We ran SevenNet-l3i5 (machine-learned potential) on PbZrSi2O8 [Pmmm] (remark: without LO-TO splitting) and found that its highest zone-center phonon frequency is 830 cm-1. When Na3Cl2F [I4/mmm] is calculated with PBE+D3(BJ), the computed band gap is 5.0 eV.